According to r2SCAN, Fe4 Pt1 in I4/m, tetragonal has a net moment of 2.38 μB/atom.

According to r2SCAN, the (101̄2) surface of Au2 Ta1 in P6/mmm, hexagonal has a work function of 4.64 eV.